Computed values

Q: What does r2SCAN meta-GGA give for GaSc₅Y₂N₈ (space group P4/mmm) (+2% (001) biaxial strain)?
A: The calculated band gap is 0.50 eV.

Task: estimate the DFT (PBEsol) result for PbGeSiO₆ (space group P2).
Answer: mean electron mass 0.75 electron masses

Task: estimate the PET-OMat-S (machine-learned potential) result for NiCo₃Si₄ (space group R3) (-1.5% (0001) biaxial strain).
Answer: volume 10.8 Å³ per atom

Task: estimate the GW (G0W0@PBE) result for elpasolite LaNaCs₂Cl₆.
Answer: calculated smallest direct gap 7.747 eV